{"compound": "tetragonal Ge2Mn2Th", "space_group": "I4/mmm", "system": "(100) surface plane, 6.0 Å thin film", "method": "PBEsol", "vacuum work function [eV]": 3.99}
{"compound": "delta-tungsten mononitride", "system": "(11-20) surface plane, 8.5 Å thin film", "method": "PBEsol", "vacuum work function [eV]": 4.54, "experiment": "WN (phase not stated): work function = 5 eV (capacitor top electrode material)"}